Simulation summary

| Formula | Space group | Functional | Remark | Formation energy [eV per atom] |
|---|---|---|---|---|
| La2NiAg | R3m | mBEEF | doubtful: it includes the strain energy of another functional's geometry | -0.25 |
| TiPt2Al | Fm-3m | PET-OMAD-S (machine-learned potential) | - | -0.92 |
| Ti2VGe2Si4 | C222 | rVV10 | - | -0.30 |
| SrB2C2 | P4/mbm | LDA | doubtful: it includes the strain energy of another functional's geometry | -0.29 |
| Cs2Be2PAs | P-6m2 | r2SCAN | - | -0.45 |
| Mo2PdSi3 | Amm2 | MS1 | - | -0.03 |
| Sn3MgSSe3 | R3m | r2SCAN | - | -0.64 |
| TlAlPAs | P-4m2 | rMS-RPBEl | - | -0.18 |
| SrPbHf2S2O4 | Cm | LDA | doubtful: it includes the strain energy of another functional's geometry | -2.73 |
| Ag2Al2SeS3 | C2 | HSE06 | - | -0.87 |
| KNaAu2Se2 | Amm2 | PBEsol | - | -0.60 |
| CsRbLi4I6 | C2/m | TPSS | doubtful: it includes the strain energy of another functional's geometry | -1.43 |
| Ge3S3Se2Te | P3m1 | rVV10 | - | -0.15 |
| InAl4NAs4 | R3m | PET-MAD-S 1.6 (machine-learned potential) | - | -0.51 |
| La4SnS3 | I4/mmm | rev-vdW-DF2 | - | -1.88 |
| Au2P2SeS3 | P1 | rev-vdW-DF2 | doubtful: it includes the strain energy of another functional's geometry | -0.11 |